First-principles data

Crystal & Symmetry & Case & Theory & Remark & Result \\
\hline
KBrF₂ & P6₃/mmc & - & rMGGAC & - & harmonic mean of the directional hole effective masses 2.497 m_e \\
K₂ScSbTe₂S₂ & P2/m & - & r2SCAN & doubtful & harmonic mean of the directional hole effective masses 0.479 m_e \\
CaHg2Zn2Se5 & I-4m2 & - & PBEsol & - & harmonic mean of the directional hole effective masses 0.520 m_e \\
LaSc₂In₂N₅ & Imm2 & - & PBEsol & doubtful & harmonic mean of the directional hole effective masses 0.531 m_e \\
Mg2FeH6 & Fm-3m & at 5 GPa & PBEsol & doubtful & harmonic mean of the directional hole effective masses 6.993 m_e \\
CsGaAsH & P3m1 & - & HLE16 & doubtful & harmonic mean of the directional hole effective masses 0.273 m_e \\
SnPt3O8 & C2/m & - & WC & - & harmonic mean of the directional hole effective masses 1.454 m_e; enthalpy of mixing ΔH_mix from the Pnnm end members PtO₂ and SnO₂ 24.03 meV atom⁻¹ \\
Cs2InGaH4 & Amm2 & - & r2SCAN & - & harmonic mean of the directional hole effective masses 0.241 m_e \\
Cs2TaOI4Br & I4mm & - & WC & doubtful & harmonic mean of the directional hole effective masses 0.627 m_e \\
SrZrO₂Se & P4mm & - & r2SCAN & doubtful & harmonic mean of the directional hole effective masses 0.988 m_e \\
ScInAlN3 & P3m1 & - & LDA & - & harmonic mean of the directional hole effective masses 0.677 m_e \\
KTlTeSe₄ & Cm & - & r2SCAN+SOC & doubtful & harmonic mean of the directional hole effective masses 0.742 m_e \\
Ga₅C₃N & P6₃mc & - & M11-L & - & harmonic mean of the directional hole effective masses 0.470 m_e \\
Mg₂GeZnO₄ & Pmm2 & - & rVV10 & - & harmonic mean of the directional hole effective masses 0.810 m_e \\
Na₂InLaIBr₅ & P1 & - & mBEEF & doubtful & harmonic mean of the directional hole effective masses 2.771 m_e \\
In₄SnO₈ & C2/m & - & r2SCAN+rVV10 & doubtful & harmonic mean of the directional hole effective masses 6.220 m_e \\